Sn2GeSiO8 (P2/m), +1.5% biaxial strain in the (001) plane; rigid-ion Morse (force field); strain energy: 5.687 meV atom⁻¹; mean biaxial stress (tension positive): 5.756 GPa
CoPd (P4/mmm), -1% (001) biaxial strain; MACE-MPA-0 (machine-learned potential); strain energy: 1.909 meV atom⁻¹; mean biaxial stress (tension positive): -2.336 GPa
NbP (I41md), -0.75% biaxial strain in the (100) plane; DFT (PBEsol); strain energy: 1.903 meV atom⁻¹; mean biaxial stress (tension positive): -2.507 GPa
SnSiO4 (Cmmm), shear strain of +4.5% between the [100] and [010] directions; rigid-ion Morse (force field); strain energy: 6.744 meV atom⁻¹; shear stress component: 4.767 GPa